| Formula | Case | Theory | Remark | Segregation energy from a substitutional site in bulk TaN (negative if bound) (most stable site) [eV] |
|---|---|---|---|---|
| N-site Cl at the (11-21) twin boundary in TaN (WC structure type) | solute coverage of one atom per 0.66 nm² | DFT (r2SCAN) | not checked against measurements | -1.51 |